Computed values

α-cristobalite SiO2(101) with 4.9 single silanols per nm², band of the Hf-O stretch of OH bonded to Al and Hf (mixed with the Al-O stretch of OH bonded to Al and Hf; one mode per cell) at the reacting site after the step Hf-O-H* + AlMe3 → Hf-O-AlMe2* + CH4 (earlier: HfCl4 binds at O-H and loses Cl as HCl, then H2O replaces the grafted group's Cl with OH, releasing HCl (three times)), 1.6 nm² cell
functional: rev-vdW-DF2
remark: the product may have lower forms
average length of the bonds undergoing the stretching vibration: 2.078 Å

baddeleyite-type HfO2, Hf-site Ba complexed with O-site F, charge -1, on the O site with 3 Hf at 2.04 to 2.14 Å, atom: Hf with 6 O at 2.04 to 2.21 Å and 1 F at 2.05 Å, 2.1 Å from the defect
functional: r2SCAN
net Bader charge on Hf in the ground state: 2.65 e
Hf Bader charge variation ΔQ with respect to the perfect lattice: 0.00 e